compound; symmetry; case; theory; remark; A(⁴⁵Sc) principal value of smallest magnitude [MHz]; middle-magnitude principal ⁴⁵Sc HFCC [MHz]; principal ⁴⁵Sc hyperfine coupling constant (largest in magnitude) [MHz]; core-polarization contribution to the ⁴⁵Sc isotropic hyperfine coupling constant [MHz]
monoclinic HfO2; P21/c; Sc on Hf's site next to a vacancy of O, charge 0, spin 1/2, on the O site with 3 Hf at a mean 2.08 Å, about C1 symmetry, nucleus: Sc with 6 O at 2.05 to 2.23 Å, part of the defect, 4.1 Å from the atom with the most spin; DFT-HSE06; transition-metal guests' couplings missed their lab check; 39.7; 45.1; 68.8; -9.63